Calculated properties

LC-ωPBE run on Cd3HgSe6Zn2 (P3m1, No. 156) finished: calculated E_gap = 5.75 eV
rSCAN run on K2HfH6 (P-62m), +1% biaxial strain in the (0001) plane finished: E(ε) − E(0) = 0.174 meV per atom, average in-plane stress (tensile positive) = 0.935 GPa
PBEsol run on N6RuTa3V2 (P-6, No. 174) finished: cell volume per atom = 10.4 A^3/atom
PET-OMat-S (machine-learned potential) run on LiMgHgP (F-43m) finished: second-order elastic constant C11 = 100.1 GPa, second-order elastic constant C12 = 24.70 GPa, second-order elastic constant C44 = -0.46 GPa
PBEsol run on Be2CdTe4Zn (P3m1, No. 156) finished: lowest ω_opt(Γ) (< 0 if imaginary) = 27.73 cm-1, mean high-frequency relative permittivity = 8.130, directionally averaged long-wavelength refractive index = 2.851
PBEsol run on AlLaSn (I4/mmm, No. 139) (remark: without LO-TO splitting) finished: highest-frequency Γ mode without LO–TO splitting = 252 cm-1
r2SCAN+rVV10 run on InMg3Ni2Rh2 (Fmmm, No. 69) finished: calculated E_gap = 0.00 eV
r2SCAN+D3(BJ) run on MoS4Zr (Pm, No. 6), biaxially strained by +1.5% in the (001) plane finished: lowest ω_opt(Γ) (< 0 if imaginary) = 109.7 cm-1
PET-OMat-S (machine-learned potential) run on Ga4NPSb2 (Amm2, No. 38) (remark: without LO-TO splitting) finished: highest-frequency Γ mode without LO–TO splitting = 446 cm-1
r2SCAN run on AsMgZr3 (Pm-3m, No. 221) (remark: without LO-TO splitting) finished: highest-frequency Γ mode without LO–TO splitting = 385 cm-1
PET-MAD-S 1.6 (machine-learned potential) run on rock salt thallous iodide, at the lattice parameters of TlAt (remark: without LO-TO splitting) finished: highest-frequency Γ mode without LO–TO splitting = 41 cm-1 [experiment: unstrained TlI (CsCl type, Pm-3m): zone-centre TO phonon = 52 cm⁻¹]
MACE-MPA-0 (machine-learned potential) run on CHfNTi (Pmm2, No. 25) finished: formation energy = -0.89 eV per atom